{"compound": "Cl on the Mo site at the (112)[11̄0] symmetric tilt grain boundary in C11b MoSi₂", "system": "ground-state solute position, one solute per 0.82 nm² of boundary", "method": "r2SCAN", "shortest Cl-Si distance from the solute [angstrom]": 2.42, "shortest Cl-Mo distance from the solute [angstrom]": 2.55, "Voronoi volume of the Cl solute [Å^3]": 17.3}